Computed values

formula & symmetry & case & functional & remark & spin population summed over all C atoms [electrons] & spin population summed over all N atoms [electrons] & spin population summed over all S atoms [electrons] & spin population summed over all Si atoms [electrons] \\
\hline
4H-SiC & P63mc & S on C's site next to interstitial N, 4H polytype, charge 0, spin 1/2, on the hexagonal site of C, about C1 symmetry & PBEsol on HSE06 geometries & this charge is never the stable one & 0.32 & 0.00 & 0.02 & 0.65 \\